Simulation summary

GePd5 (C2/m)
functional: PBEsol
density of electronic states g(E) within roughly 0.4 eV on either side of the Fermi level: 0.754 states/eV per atom

Pb3S2Se3Sn2(11-20) slab (R3m), 8.4 Å slab
functional: PBEsol
remark: doubtful: the cells may differ in a second way, such as a distortion that only some of them made, so their differences needn't come from the stated change
surface formation energy: 0.32 J/m^2

ErPd2Sn, (110) film, about 9 Å thick, with Y for the outermost Er
functional: PBEsol
largest atomic spin magnetic moment: 2.566 μ_B

NiRhY3(010) slab (P2_1/m), 5.9 Å slab
functional: r2SCAN
surface formation energy: 1.18 J/m^2

RhTi2W(110) slab (P4/mmm), 8.7 Å slab
functional: PBEsol
density of electronic states g(E) within roughly 0.2 eV on either side of the Fermi level: 1.098 states/eV per atom

C2Hf3N4Zr3 (P3m1), O_{C} center (next to 6 Zr), sublattice concentration 1/6
functional: r2SCAN
cell length a: 3.249 Å
c lattice constant: 15.89 Å
doped-site bond distance d_avg, averaged over the 6 nearest neighbours: 2.374 Å
ΔV/V (per-atom volumes): -0.498 %

AuCuIn6La2 (Amm2)
functional: PET-OMAD-S (machine-learned potential)
enthalpy of formation: -0.43 eV per atom

HfTaS2Te2 (P3m1), neutral Hf vacancy, 24-atom cell, from the pure elements
functional: r2SCAN+D3(BJ)
E_form: 4.58 eV